First-principles data

[ωB97X-D3(BJ)] gaseous IrCp(C2H4)(CO), name: carbonyl(cyclopentadienyl)(ethylene)iridium: stockholder (Hirshfeld) charge on Ir = 0.13 e, Hirshfeld (stockholder) charge of coordinated cyclopentadienyl = 0.03 e, net Hirshfeld charge on the ethylene ligand = -0.10 e, Hirshfeld charge on the CO ligand = -0.06 e
[ωB97X-D3(BJ)] gaseous IrI, name: iridium monoiodide: stockholder (Hirshfeld) charge on Ir = 0.12 e, stockholder (Hirshfeld) charge on I = -0.12 e, Hirshfeld ρs(Ir) = 1.89, Hirshfeld ρs(I) = 0.11
[ωB97X-D3(BJ)] gaseous IrH(PF3)3, name: hydridotris(trifluorophosphine)iridium: stockholder (Hirshfeld) charge on Ir = -0.23 e, stockholder (Hirshfeld) charge on H = -0.06 e, least positive Hirshfeld charge on one trifluorophosphine ligand = 0.06 e, most positive Hirshfeld charge on one trifluorophosphine ligand = 0.12 e
[ωB97X-D3(BJ)] gaseous IrI(CO)⁺, doublet, cation of: carbonyliodoiridium: stockholder (Hirshfeld) charge on Ir = 0.48 e, stockholder (Hirshfeld) charge on I = 0.33 e, Hirshfeld charge on the CO ligand = 0.20 e, Hirshfeld ρs(Ir) = 0.70, Hirshfeld ρs(I) = 0.32, Hirshfeld ρs(CO ligand) = -0.01